First-principles data

## reaction Rh(acac)(cod)* → Rh(cod)* + acac* on Rh(111) precovered with 2.5 CH3 per nm², 1.57 nm² cell, acac: acetylacetonate, cod: 1,5-cyclooctadiene
rev-vdW-DF2 results
remark: this method missed its lab check on clean surfaces' barriers; the layer rearranges into a higher form than its reference, and a lower one may exist; the search may have missed a lower arrangement of the layer; any barrier to entering the layer is left out; DFT didn't follow the whole path
transition-state energy referenced to the vapor-phase reactant: -2.02 eV

## reaction Ir(MeCp)(chd)* → Ir(cyclo[CH2CHCHCHCHCH])(MeCp)* + H* on Ir(211) precovered with 5.5 H per nm², 1.82 nm² cell, chd: 1,3-cyclohexadiene
rev-vdW-DF2 results
remark: this method missed its lab check on clean surfaces' barriers
transition-state energy referenced to the vapor-phase reactant: -3.07 eV

## the reaction Ru(acac)3* → Ru(acac)2* + acac* on Ru(10-15) precovered with 5.9 CO per nm², 1.69 nm² cell, acac: acetylacetonate
RPBE//rev-vdW-DF2 results
remark: any barrier to entering the layer is left out
transition-state energy referenced to the vapor-phase reactant: 2.60 eV

## the reaction MoO2Cl2* → MoO2Cl* + Cl* on Mo(321) precovered with 16.2 B per nm², 1.11 nm² cell
r2SCAN+rVV10//rev-vdW-DF2 results
remark: the same calculation in rev-vdW-DF2 missed its lab check on clean surfaces' barriers; the barrier may be far too high, as the path may not begin at the reactant's lowest pose; the search may have missed a lower arrangement of the layer
transition-state energy referenced to the vapor-phase reactant: -2.85 eV

## the reaction Co(tmeda)Cl2* → Co(CH3N(CH2)CH2CH2N(CH3)CH3)Cl2* + H* on Co/Si-terminated CoSi(100) precovered with 14.1 Si per nm², 1.56 nm² cell, tmeda: tetramethylethylenediamine
optB88-vdW//rev-vdW-DF2 results
remark: the same calculation in rev-vdW-DF2 missed its lab check on clean surfaces' barriers; the surface itself rearranges
transition-state energy referenced to the vapor-phase reactant: -0.68 eV